1. bare InP(110), etch step *PH + HCl(g) → Cl (on 1 In) + *PH-H (HCl splitting its H-Cl bond; once the site has reacted with 1 HCl), 1.47 nm² cell: r2SCAN+rVV10 (remark: charges from the smooth valence density) AIM atomic charge of the reacting In at the TS geometry 1.01 e, AIM atomic charge of the reacting P at the TS geometry -0.15 e, AIM atomic charge of the reacting Cl at the TS geometry -0.49 e, AIM atomic charge of the reacting H at the TS geometry 0.19 e